Simulation summary

homogeneous gas reaction in which TiF4 and SnCl4 swap ligands to yield TiClF3 and SnCl3F; transition-state theory with Eckart tunneling on PW6B95-D3(BJ)//ωB97X-D3(BJ) (remark: not checked against measurements); log10 rate constant (cm3 molecule-1 s-1, 100 °C, high-P limit): -18.5; log10 rate constant (cm3 molecule-1 s-1, 200 °C, high-P limit): -17.5; log10 rate constant (cm3 molecule-1 s-1, 300 °C, high-P limit): -16.9; log10 rate constant (cm3 molecule-1 s-1, 400 °C, high-P limit): -16.5
the gas-phase oxidative addition Ru(CH3)Cp(CO) + CH3CH2I → Ru(C2H5)(CH3)CpI(CO); transition-state theory with Eckart tunneling on r2SCAN-D4//ωB97X-D3(BJ) (remark: the same calculation in ωB97M-V missed its lab check on rates; may be far slower at low pressure; backside and radical paths weren't searched); log10 rate constant (cm3 molecule-1 s-1, 100 °C, high-P limit): -19.1; log10 rate constant (cm3 molecule-1 s-1, 200 °C, high-P limit): -18.5; log10 rate constant (cm3 molecule-1 s-1, 300 °C, high-P limit): -18.0; log10 rate constant (cm3 molecule-1 s-1, 400 °C, high-P limit): -17.7
gas-phase protolysis SiH(N(CH3)2)(OH)2 + H2O → Si(N(CH3)2)(OH)3 + H2; transition-state theory with Eckart tunneling on PBE0-D3(BJ)//ωB97X-D3(BJ) (remark: the same calculation in ωB97M-V missed its lab check on rates); log10 rate constant (cm3 molecule-1 s-1, 100 °C, high-P limit): -30.5; log10 rate constant (cm3 molecule-1 s-1, 200 °C, high-P limit): -27.2; log10 rate constant (cm3 molecule-1 s-1, 300 °C, high-P limit): -25.0; log10 rate constant (cm3 molecule-1 s-1, 400 °C, high-P limit): -23.4